formula	space group	case	method	result
PTaO4	Cmmm, no. 65	+1% uniaxial strain along [010]	PET-OMAD-S (machine-learned potential)	volume 9.6 Å³/atom
alpha-quartz silica	P3221, no. 154	+3.6% biaxial strain in the (0001) plane, other dimensions held	PBEsol	energy relative to the unstrained cell 6.012 meV/atom; mean in-plane stress, positive in tension 2.425 GPa
Ta5Cr5N12	P321, no. 150	-	PBEsol	density of states within about 0.4 eV of the Fermi level 0.371 states/eV per atom; spin polarisation near the Fermi level 49.87 %; largest spin moment on one atom 2.025 μB
In2PAs	P-4m2	-	GFN1-xTB (tight binding)	volume 27.2 Å³/atom